DFT results

## Cd$_4$SiAs$_4$ [P2$_1$], nonmagnetic calculation
r2SCAN+rVV10 results
density ρ: 5.88 g cm⁻³
cohesive energy: 2.62 eV/atom

## Al$_2$CaC$_2$ [P$\bar{3}$m1]
r2SCAN's bands and phonons, by Fröhlich's formula results
larger of the electron and hole Fröhlich coupling constants, using r2SCAN phonons: 0.8